We ran ωB97X-D3(BJ) on the reactant complex of the gas-phase protolysis GaF3 + CH3CH2OH → Ga(CH3CH2O)F2 + HF (singlet) and found that its Ga–F distance (bond broken in the reaction) is 1.76 Å, its gallium-fluorine bond order from Mayer analysis for the bond that the reaction breaks is 0.97, its H–O distance (bond broken in the reaction) is 0.97 Å, its hydrogen-oxygen bond order from Mayer analysis for the bond that the reaction breaks is 0.94, its d(Ga–O) for the bond formed by the reaction is 2.01 Å and its gallium-oxygen bond order from Mayer analysis for the bond that the reaction forms is 0.47.